Calculated properties

With PBE+D3, we obtain for a nanosheet of Bi4Sb2Se6Te3 (remark: doubtful: it includes the strain energy of another functional's geometry) a mixing energy relative to isostructural Bi2Se2Te and Sb2Se2Te sheets of -2.036 meV/atom.